DFT results

Task: estimate the r2SCAN-D4//PBE0-D3(BJ) result for the gas-phase reaction SF → S + F (remark: not checked against measurements).
Answer: enthalpy of bond dissociation at 298 K 358.6 kJ/mol

Task: estimate the ωB97M-V//PBE0-D3(BJ) result for the gas-phase reaction GeMe3(NiPr2) → GeMe3 + NiPr2 (remark: not checked against measurements).
Answer: enthalpy of bond dissociation at 298 K 303.8 kJ/mol, reaction free energy at 298 K and 1 bar 244 kJ/mol, reaction free energy at 500 K and 1 bar 203 kJ/mol and reaction free energy at 700 K and 1 bar 163 kJ/mol

Task: estimate the PBE0-D3(BJ) result for the gas-phase reaction Nb(OEt)5 → Nb(OEt)4 + OEt (remark: not checked against measurements).
Answer: enthalpy of bond dissociation at 298 K 356.8 kJ/mol and reaction entropy at 298 K and 1 bar 216 J/(mol K)

Task: estimate the ωB97M(2)//PBE0-D3(BJ) result for the gas-phase reaction RuCpH(CO)2 → RuCpH(CO) + CO (remark: this method missed its lab check).
Answer: enthalpy of bond dissociation at 298 K 248.0 kJ/mol